Calculated properties

harmonic transition-state theory on optB88-vdW//rev-vdW-DF2 gives the reaction CH3C(C)O* → CH2C(C)O* + H* on Ru(10-15) (remark: the same calculation in rev-vdW-DF2 missed its lab check on barriers) a log10 of the rate constant of the forward reaction in s⁻¹ at 200 °C of 9.4, a log10 of the rate constant of the forward reaction in s⁻¹ at 300 °C of 9.9, a log10 of the rate constant of the forward reaction in s⁻¹ at 400 °C of 10.3 and a log10(k_rev/s⁻¹) at 300 °C, per site at unit coverages of 6.7.